Computed values

F-passivated 2×1 Si(100) surface with each dimer atom capped by a single F, one impact of a neutral 25 eV Ar atom, incident along the normal, on a line that passes 1.31 Å from Si 2.5 Å below the top and 0.63 Å from Si 3.9 Å below the top, slab at 0 K, at the moment of the greatest force on the projectile by PBEsol on r²SCAN geometries (remark: not checked against measurements; one trajectory, not a mean) -> potential energy (relative to the slab at rest and the projectile far away) 9.19 eV
clean Pt(111), one impact of a neutral 14.3 eV Xe atom, incident axis tilted 45° from the surface normal, two top-layer Pt atoms 1.84 and 1.91 Å off axis, slab T = 0 K, at the time step of largest force on the projectile by RPBE on r²SCAN geometries (remark: not checked against measurements; one trajectory, not a mean) -> potential energy (relative to the slab at rest and the projectile far away) 5.98 eV
bare W(100), one impact of a neutral 25 eV He atom, incident along the normal, on a line that passes 1.65 Å from W at the top and 1.80 Å from W at the top, slab at 0 K, at the moment of the greatest force on the projectile by r²SCAN+rVV10 on r²SCAN geometries (remark: not checked against measurements; one trajectory, not a mean) -> potential energy (relative to the slab at rest and the projectile far away) 21.61 eV